Within HSE06, Ge₅S₂SeTe₂ (010) in Cm (7.9 Å thin film) is found to have an E_vac − E_VBM of 5.02 eV.
ZnIn₂SnSb₄ (100) in I4̄2m (16.0 Å thin film) was studied in PBEsol, where its E_vac − E_VBM equals 4.87 eV.
A neutral vacancy on the copper sublattice in a sheet of copper sulphate (cell size N_atoms = 24) was studied in TM, where its E_vac − E_VBM equals 7.73 eV.
The (100) surface of NaIO3 in Pnma (12.8 Å film) was studied in PBEsol, where its E_vac − E_VBM equals 7.09 eV.